{"formula": "KSn2I4Cl", "sg": "#63", "xc": "r²SCAN", "total magnetic moment per atom [μB/atom]": 0.00}
{"formula": "Na3VO4 (sodium orthovanadate)", "sg": "#31", "case": "He(i)", "xc": "r²SCAN", "net cell magnetic moment change ΔM for one added He atom [μ_B]": 0.00}
{"formula": "Hf2Tl2N(0001)", "sg": "#164", "xc": "r²SCAN", "surface energy γ [J/m²]": 0.27}
{"formula": "ZnPt17S36", "sg": "#10", "xc": "HSE06+D3", "calculated band gap E_g [eV]": 0.00}
{"formula": "ordered Cs0.5Rb0.5BaHfTaO6", "sg": "#38", "xc": "r²SCAN", "modulus of rigidity (G) [GPa]": 51, "Young's modulus [GPa]": 131}
{"formula": "CdZn2O3", "sg": "#9", "case": "Li(Zn)", "xc": "the study of a defect (r2SCAN, against HSE06's band edges, with one trapped carrier's self-interaction removed)", "defect formation energy E_f (E_F at midgap, most favorable chemical potentials) [eV]": 1.18}
{"formula": "GeSb2Te4", "sg": "R3m", "xc": "r2SCAN+rVV10", "volume [Å³ per atom]": 31.1}
{"formula": "ZnAl2P2S", "sg": "Cmc21", "xc": "HSEsol", "total magnetic moment per atom [μB/atom]": 0.00}